DFT results

Q: What does CCSD(T)//ωB97X-D3(BJ) give for dissociative electron attachment to gas-phase C4H2 producing CHCC⁻ and CH (parent molecule: butadiyne) (remark: not checked against measurements; a ground state's spin is unsure)?
A: The reaction threshold energy from thermochemistry at 0 K is 6.88 eV.

Q: What does transition-state theory on optB88-vdW//r²SCAN+rVV10 give for bis(ethylcyclopentadienyl)ruthenium adsorbed on a full inhibitor layer of butanal (bound by butanal + H* → C4H9O*; 3.0 per nm²) on hydroxylated monoclinic ZrO2 (-111) surface with a bridging OH density of 4.5 nm⁻² (in-plane cell area 1.33 nm², pressure of the gas 10 Pa) (remark: not checked against measurements; with estimated vibrations)?
A: The log10 of the fractional coverage of physisorbed or chemisorbed intact molecules in equilibrium with the gas at 250 °C, not counting reactions is -6.7.

Task: estimate the r²SCAN+rVV10 result for tBuCOOH adsorbed on bare RuO2(110) (coverage 0.85 per nm², reacted: split into C5H9O2 (on Ru) and H (on O), 1 O-H bond opened) (remark: this method missed its lab check; the slab's magnetism is unchecked; the slab's magnetism is probably much exaggerated; other products may be lower).
Answer: adsorption energy with surface reaction, referenced to the gas-phase molecule (exothermic negative) -3.11 eV

Task: estimate the ωB97X-D3(BJ) result for gaseous Mo(C4H6)(CO)4 (name: (butadiene)tetracarbonylmolybdenum).
Answer: Hirshfeld charge on Mo 0.26 e, Hirshfeld charge on the butadiene ligand -0.02 e, Hirshfeld q_min(CO ligand) -0.08 e and most positive Hirshfeld charge on a single CO ligand -0.01 e

Task: estimate the transition-state theory on optB88-vdW//r²SCAN+rVV10 result for the reaction Hf(NEtMe)4 → C12H31HfN4* + H* (by C-H scission; Hf(NEtMe)4 = tetrakis(ethylmethylamido)hafnium) at a full inhibitor layer of aniline (bound by aniline → C6H6N* + ½ H2; 1.9 per nm²) on bare Ru(0001) (1.57 nm² cell, gas at 10 Pa) (remark: not checked against measurements; assumes that the H is carried off; with estimated vibrations).
Answer: log10 of the site-normalised net rate (s⁻¹) at 150 °C, parallel reactions not considered -1.0, log10 of the site-normalised net rate (s⁻¹) at 250 °C, parallel reactions not considered -2.1 and log10 of the site-normalised net rate (s⁻¹) at 350 °C, parallel reactions not considered -2.9

Task: estimate the rev-vdW-DF2 result for Ni in place of one Pd atom 4.5 Å below the Pd(111) surface (remark: this method missed its lab check on pure metals; magnetic, but relaxed without spin).
Answer: substitutional formation energy referenced to ferromagnetic solid Ni and to solid Pd 0.16 eV

Q: What does RPBE give for NiSi [No. 62] (isostructural with MnP, axes chosen so that b < a < c, pulled parallel to [110], only the axial stress nonzero) (remark: not well converged with the k-mesh, so an early peak may not be real)?
A: The true stress in tension at 17.5% strain is 17.0 GPa and the true stress in tension at 20% strain is 16.1 GPa.

Q: What does ωB97X-D3(BJ) give for gaseous Se(iPr)2⁺ (doublet, cation of: diisopropylselenium)?
A: The zero-point vibrational energy (ZPVE) is 5.149 eV.

Task: estimate the RPBE//r²SCAN+rVV10 result for the etch step (*O)Si(OH)3 + H2O(g) + NH3(g) → *OH + NH3(g) + Si(OH)4(g) (H2O breaking the last Si-O back bond, with NH3 as the proton's relay; once the site has reacted with 1 H2O) on OH-terminated α-quartz SiO2(0001) (geminal silanols, 9.7 OH/nm²) (simulation box with 1.44 nm² in-plane area) (remark: not checked against measurements).
Answer: co-adsorption energy of the two reactant molecules (negative if bound) -0.61 eV

Q: What does DD-PBE0 on HSE06 geometries give for the Au_Si-Al_Si complex in diamond cubic Si [No. 227] (charge -1, spin 1/2, about Cs symmetry, nucleus: Si with 3 Si at 2.34 to 2.37 Å and 1 Al at 2.43 Å, 4.49 Å from the atom with the most spin, mean of 2 alike) (remark: the isotropic part lacks core polarization)?
A: The isotropic hyperfine constant a(²⁹Si) is -14.5 MHz and the silicon-29 dipolar hyperfine coupling constant (A∥ − A_iso)/2 is -3.65 MHz.

Task: estimate the rev-vdW-DF2//r²SCAN+rVV10 result for the reaction Hf(NMe2)4 → HfC8H24N4(H)* (in which the surface's O-H bond parts, with what it took from the surface in brackets; Hf(NMe2)4 = tetrakis(dimethylamido)hafnium) at a full inhibitor layer of butylamine (bound by BuNH2 + OH* → C4H10N* + H2O; 4.2 per nm²), less one molecule per cell, on amorphous HfO2 with 6.7 OH per 100 Å² of surface (1.19 nm² of surface per supercell) (remark: not checked against measurements; one patch of a glass that a learned potential made).
Answer: reaction energy from the separated reactants to the adsorbed products -0.64 eV

Task: estimate the HSE result for Ta3AlC2 MAX phase (remark: not checked against measurements; this method found a gap on its coarse mesh, which may be false).
Answer: ρ₀λ product along a (constant mean free path approximation) 80.1 ×10⁻¹⁶ Ω m², ρ₀λ product along c (constant mean free path approximation) 106 ×10⁻¹⁶ Ω m² and orientation-averaged ρ₀λ figure of merit in the constant-mean-free-path approximation 87.1 ×10⁻¹⁶ Ω m²